Calculated properties

Q: What does r2SCAN + spin-orbit coupling give for free holes in Sr₃P₃N₇ (space group #13)?
A: The S (900 K, doping 1e+18 cm⁻³) is 756 μV K⁻¹, the S (900 K, doping 1e+19 cm⁻³) is 558 μV K⁻¹, the S (900 K, doping 1e+20 cm⁻³) is 359 μV K⁻¹ and the S (900 K, doping 1e+21 cm⁻³) is 162 μV K⁻¹.

Q: What does r2SCAN meta-GGA give for MgZnGeO₄ (space group #91)?
A: The heat capacity per unit mass at constant volume and 298 K is 0.559 J g⁻¹ K⁻¹.

Q: What does PBEsol on HSE06 bands + spin-orbit coupling give for free holes in gamma-indium monoselenide?
A: The μ_drift (∥ a, 300 K) is 48 cm2/V·s and the drift mobility along the c axis at room temperature is 360 cm2/V·s.

Task: estimate the r2SCAN meta-GGA result for BiIrS (space group #198).
Answer: dominant Raman mode frequency 135 1/cm, Raman peak area percent (strongest line) 42, Raman efficiency dS/dΩ of the most intense line 33000 ×10⁻⁹ per cm per sr, Raman scattering efficiency dS/dΩ summed over all modes 77000 ×10⁻⁹ per cm per sr and isotropic average of the electronic dielectric tensor 19.40

Task: estimate the r2SCAN + spin-orbit coupling result for electrons as charge carriers in AgInP₂Se₆ (space group #163) (remark: The undoped crystal's own electrons and holes change the coefficient by 10 μV/K or more up to 10¹⁸ per cm³ at 900 K, and the second set's often at heavier doping and lower temperature too. Those values hang on the gap, and on giving electrons and holes the same relaxation time. r2SCAN usually makes a gap too narrow. HSE06 gives these bands a gap of 1.42 eV).
Answer: maximum PF/τ at room temperature with a Seebeck coefficient of at least 100 μV/K in magnitude 1.9 ×10¹⁰ W/(m K² s), maximum PF/τ at 600 K with a Seebeck coefficient of at least 100 μV/K in magnitude 5.1 ×10¹⁰ W/(m K² s) and maximum PF/τ at 900 K with a Seebeck coefficient of at least 100 μV/K in magnitude 11 ×10¹⁰ W/(m K² s)

Q: What does r2SCAN meta-GGA give for Ag₂SnGeS₄ (space group #31)?
A: The root mean square displacement (RMSD) of Ag along the crystallographic a axis at 298 K is 0.165 Å, the rms displacement of Ag along the b axis at 298 K is 0.192 Å, the root mean square atomic displacement (Ag, ∥ c, 298 K) is 0.179 Å, the root mean square displacement (RMSD) of Sn along the crystallographic a axis at 298 K is 0.134 Å, the rms displacement of Sn along the b axis at 298 K is 0.137 Å and the root mean square atomic displacement (Sn, ∥ c, 298 K) is 0.152 Å.

Q: What does r2SCAN+rVV10 give for CHKN2 (space group P212121)?
A: The F_vib(50 K) is 134 meV per atom, the F_vib(100 K) is 131 meV per atom, the F_vib(200 K) is 119 meV per atom, the F_vib(298 K) is 100 meV per atom, the F_vib(600 K) is 13 meV per atom and the F_vib(1000 K) is -148 meV per atom.

Q: What does r2SCAN + spin-orbit coupling give for electrons as charge carriers in CsCl-type calcium oxide?
A: The (PF/τ)_max (300 K) is 9.2 ×10¹⁰ W/(m K² s), the (PF/τ)_max (600 K) is 27 ×10¹⁰ W/(m K² s) and the (PF/τ)_max (900 K) is 48 ×10¹⁰ W/(m K² s).